Computed values

When a Zn atom (bonded to 5 O; 2.43 Å from the defect) at interstitial H (charge +1; as a hydroxyl; nearest metals Zn at 2.4 Å, Zn at 2.4 Å, Zn at 2.4 Å, Zn at 2.6 Å and In at 2.7 Å) in amorphous oxide with a metal composition of In:Ga:Zn = 1:1:4 is calculated with HSE06 on r2SCAN geometries (remark: such values missed their lab check; a learned potential made the glass; includes a lasting rearrangement of the glass), the ⁶⁷Zn NQCC (C_Q) is 22.3 MHz.
We ran r2SCAN on an O atom (of a hydroxyl; neighbours In at 2.11 Å (which has 5 O), Ga at 2.18 Å (5 O), In at 2.29 Å (5 O); H at 0.978 Å; 0.98 Å from the defect) at interstitial H (charge -1; as a hydroxyl; nearest metals Ga at 2.5 Å, In at 2.6 Å, In at 2.7 Å, Ga at 2.8 Å and In at 3.5 Å) in a-In-Ga-O (cation ratio In:Ga = 2:1) (remark: not checked against measurements; a learned potential made the glass; it may ionize in a larger cell; metals trap two of the electrons, and in HSE06 such forms are almost never as stable as charge +1; without the cell's charged background, about 0.2 eV higher per unit of positive charge; with the core hole its sign may differ) and found that its initial-state oxygen 1s core-electron binding energy minus its mean value in the film without defects is 0.83 eV and its defect-induced initial-state shift in the O 1s binding energy of the same atom is 1.50 eV.
We ran RPBE//rev-vdW-DF2 on the reaction Ru(Me-amd)(CO)* → Ru(Me-amd)* + CO* on Al/Ru-terminated RuAl(110) (Me-amd: N,N'-dimethylacetamidinate) (remark: this method puts whole depositions too far uphill) and found that its reaction energy for separately adsorbed reactants and products is -0.90 eV.
When an O atom (bonded to 2 In, 1 Ga and 1 Zn; 3.32 Å from the defect) at an O vacancy holding one H (charge -1; as H on metal; the missing O was bonded to 1 In, 1 Ga and 1 Zn; nearest metals Zn at 1.5 Å, Ga at 1.8 Å, In at 2.0 Å, Ga at 2.7 Å and Zn at 3.5 Å) in amorphous oxide with a metal composition of In:Ga:Zn = 2:1:1 is calculated with r2SCAN (remark: such values missed their lab check; a learned potential made the glass; the structure isn't a minimum in HSE06; it may ionize in a larger cell; metals trap two of the electrons, and in HSE06 such forms are almost never as stable as charge +1), the ¹⁷O QCC (C_Q) is 2.78 MHz and the asymmetry parameter η of the electric field gradient tensor is 0.68.
When an oxygen vacancy close to the interface between SiO2 and the polar faces of 4H-SiC (model 3) (0.6 Å into the amorphous SiO2 from interface 1, the Si face, (0001), of 4H-SiC against SiO2, total charge 0, reaction: Si-Si + H2 → Si-H + H-Si) is calculated with r2SCAN (remark: one path at one site in one model; not checked against measurements), the forward activation energy is 2.63 eV, the reverse reaction barrier is 1.29 eV and the total-energy change from initial to final state is 1.34 eV.
When the reaction 2 Ni(acac)2(g) + 7 Al(CH3)3(g) + 13/2 H2(g) → Ni2Al3(s) + 4 Al(acac)(CH3)2(g) + 13 CH4(g) (acac: acetylacetonate) is calculated with CCSD(T) with measured sublimation enthalpies and rev-vdW-DF2's formation energy of the solid, the ΔH(298 K) of reaction is -19.64 eV.
When the Ta_Ga defect in wurtzite GaN [P63mc] (charge +1, spin 1/2, about Cs symmetry, nucleus: Ga with 4 N at 1.93 to 1.97 Å, 3.19 Å from the atom with the most spin) is calculated with PBEsol on HSE06 geometries (remark: the isotropic part lacks core polarization), the Fermi contact term for ⁶⁹Ga is 210 MHz and the anisotropic part (A∥ − a_iso)/2 of the ⁶⁹Ga hyperfine interaction is 3.34 MHz.
We ran HSE06 on r2SCAN geometries on Ga_Si substitutional defect at a 90° Shockley partial with Si core in CSi [F-43m] (Burgers vector 1/6⟨112⟩, line along ⟨110⟩, glide plane (111), core structure: glide set, with the double-period reconstruction, one defect per 12.3 Å of line) (remark: the same calculation in r2SCAN missed its lab check in Si) and found that its defect–dislocation interaction energy at EF = Eg/2 above the VBM, attraction counted as positive, charge +1 at the core and -1 in bulk is 1.15 eV and its defect–dislocation binding energy for q = -1, positive for attraction is 0.62 eV.
When a vacuum-separated ZrO2 (112) slab containing 8 cation planes and constructed from the tetragonal structure (space group P42/nmc) (indexed on a 3.6 × 3.6 × 5.2 Å cell, with 3 H2O taken up on each face per 37 Å² cell) is calculated with one-shot HSE06 on r2SCAN+rVV10 orbitals and geometries (remark: the same calculation in r2SCAN+rVV10 missed its lab check; the bare film is only metastable; it may have no barrier to the lower form; only metastable), the energy of adsorption on the initially bare film, per H2O (negative when energetically favoured) is -1.342 eV.
When the gas-phase dissociation Sb(NMe2)3 → Sb(NMe2)2 + NMe2 is calculated with CCSD(T)//ωB97X-D3(BJ) (remark: not checked against measurements), the bond cleavage energy at 0 K is 2.43 eV.
We ran RPBE on a perfect crystal of hcp Ru (pulled normal to (11-22) at 0 K with the lateral lattice held and no shear, in its smallest cell, which allows no slip, tension positive) and found that its normal stress at 0% strain is 0.0 GPa, its normal stress at 3% strain is 14.3 GPa, its normal stress at 6% strain is 25.0 GPa, its normal stress at 9% strain is 32.7 GPa, its normal stress at 12% strain is 37.8 GPa and its normal stress at 15% strain is 40.9 GPa.
We ran r2SCAN on an O atom (bonded to 2 In and 1 Ga; to 2 In and 2 Ga without the defect; 3.59 Å from the defect) at interstitial H (charge -1; as a hydroxyl; nearest metals Ga at 2.4 Å, In at 2.6 Å, In at 2.7 Å, In at 2.8 Å and In at 2.9 Å) in a-In-Ga-O (cation ratio In:Ga = 3:1) (remark: not checked against measurements; a learned potential made the glass; metals trap two of the electrons, and in HSE06 such forms are almost never as stable as charge +1; includes a lasting rearrangement of the glass; without the cell's charged background, about 0.2 eV higher per unit of positive charge; with the core hole its sign may differ) and found that its initial-state oxygen 1s core-electron binding energy minus its mean value in the film without defects is -0.14 eV and its defect-induced initial-state shift in the O 1s binding energy of the same atom is 0.25 eV.
When Be on Al's site next to C on N's site in wurtzite AlN [P63mc] (charge -1, spin 1/2, about C3v symmetry, nucleus: Al with 4 N at 1.89 to 1.93 Å, 2.94 Å from the atom with the most spin) is calculated with r2SCAN on HSE06 geometries, the e²qQ/h of ²⁷Al is 3.96 MHz and the N↑ − N↓ in the atom's Voronoi cell is 0.004 electrons.
When a hydroxyl's O at interstitial H (charge +1) in amorphous oxide with a metal composition of In:Ga:Zn = 3:1:1 is calculated with r2SCAN (remark: such values missed their lab check; a learned potential made the glass; some sites aren't minima in HSE06; some sites include a lasting rearrangement of the glass), the average absolute ¹⁷O quadrupole coupling constant C_Q for 32 sites is 5.37 MHz, the smallest absolute ¹⁷O quadrupole coupling constant C_Q among 32 sites is 3.30 MHz, the upper end of the range of ¹⁷O C_Q magnitudes across 32 sites is 6.94 MHz, the site-to-site variation in the absolute ¹⁷O quadrupole coupling constant C_Q (1σ, 32 sites) is 0.93 MHz, the unsigned ¹⁷O QCC (C_Q), avg. of the 5 O(2 In, 1 Zn) sites is 5.70 MHz and the mean magnitude of the nuclear quadrupole coupling constant C_Q of ¹⁷O over the 13 sites bonded to 3 In is 5.27 MHz.
When an O atom (bonded to 3 In and 1 Zn; 2.66 Å from the defect) at interstitial H (charge -1; as a hydroxyl; nearest metals In at 2.4 Å, In at 2.7 Å, In at 2.8 Å, Ga at 2.9 Å and In at 3.4 Å) in amorphous oxide with a metal composition of In:Ga:Zn = 10:1:1 is calculated with r2SCAN (remark: such values missed their lab check; a learned potential made the glass; the structure isn't a minimum in HSE06; it may ionize in a larger cell; metals trap two of the electrons, and in HSE06 such forms are almost never as stable as charge +1; includes a lasting rearrangement of the glass), the ¹⁷O QCC (C_Q) is -2.25 MHz and the asymmetry parameter η of the electric field gradient tensor is 0.42.
We ran ωB97M-V/SMD//B3LYP-D4 on hydrolysis of the Si–Ge bond in the SiGe cluster model Si(OH)3-Ge(GeH3)3 by H2O in aqueous solution (3 further explicit waters, in pure water, associative path) (remark: this method missed its lab check; ωB97M-V's barriers for Ge and SiGe are far above those from measured etch rates) and found that its gas-phase electronic contribution to the activation free energy at 25 °C is 19.4 kJ/mol, its implicit solvation contribution to the free energy barrier at 25 °C is -10.1 kJ/mol, its zero-point energy contribution to the Gibbs free energy of activation at 25 °C is 3.9 kJ/mol, its thermal enthalpy term ΔH‡_therm of the Gibbs energy of activation at 25 °C is -3.0 kJ/mol and its −TΔS contribution to ΔG‡ at 25 °C is 50.8 kJ/mol.